formula & symmetry & case & functional & remark & electron work function [eV] \\
\hline
AsP$_3$ & Pm, #6 & two-dimensional structure, 4-layer slab & r²SCAN & doubtful & 4.22 \\
ZrCrGe & P-62m & (10-10) surface, 17.5 Å film & GGA-PBEsol & - & 3.78 \\
Nb-Au compound NbAu$_2$ & P6/mmm, #191 & (11$\bar{2}$0)-oriented surface, 11.6 Å thick & BLYP & - & 4.77 \\
Zr6Mn7 & R-3m & (10-11) surface, 8.4 Å film & HISS & doubtful: the cells may be in different spin or electronic states, so their differences needn't come from the stated change & 3.48 \\
lanthanum nickel germanide LaNiGe$_3$ & I4mm, #107 & (100)-oriented surface, 8.7 Å thick & LDA & - & 4.00 \\
Fe4Al3Si & P4/mmm & (110) surface, 4.0 Å film & r²SCAN & doubtful & 4.49 \\
platinum nickel boride PtNi$_2$B & Cmcm, #63 & (010)-oriented surface, 8.3 Å thick & GGA-PBEsol & - & 5.33 \\
ZrPdIn2 & Cmcm & (001) surface, 10.4 Å film & LDA & - & 4.16 \\